First-principles data

Q: What does a learned potential, in random cells that it relaxed and DFT didn't give for Co2VSi (space group Fm-3m)?
A: The ordering energy from a machine-learned potential is 100 meV atom⁻¹.

Task: estimate the VASP (PBEsol) result for GaSb doped to 10^20.6 cm⁻³ with magnesium, grown at 700 °C in 10^−1 bar of hydrogen with the anion chemical potential a fraction 0.75 of the way from the anion-poor to the anion-rich limit, and subsequently annealed at 400 °C.
Answer: log10 of the free hole concentration p in cm⁻³ 20.48, log10 of the compensating charge concentration in cm⁻³ 19.51 and supersaturation of the dopant 0.259 eV

Task: estimate the DFT (PBEsol) result for RaSr2TeO6 (space group R3, no. 146).
Answer: cell volume per atom 15.6 A^3/atom

Task: estimate the DFT code (PBEsol) result for HfO2: polar orthorhombic HfO2 with 1 N, 1 Ti and 1 H added, and 1 Hf and 2 O removed, in charge state +2, structure b661fc.
Answer: energy relative to the initial configuration -1.13 eV

Task: estimate the HSE06 hybrid DFT result for LiAl2PN4 (space group I-42m).
Answer: computed direct gap Eg^dir 5.12 eV

Task: estimate the r2SCAN meta-GGA result for LiBiZrF8 (space group I-4, no. 82).
Answer: formation energy -3.37 eV per atom

Task: estimate the r2SCAN meta-GGA result for Bi2P4O13 (space group C2/c).
Answer: theoretical density 4.70 g cm⁻³, E_compound − E_competing phases -12 meV atom⁻¹ and cohesion energy 5.05 eV per atom

Task: estimate the r2SCAN meta-GGA result for the (010) α-PbO2-type MgF2 surface.
Answer: surface formation energy 0.89 J m⁻²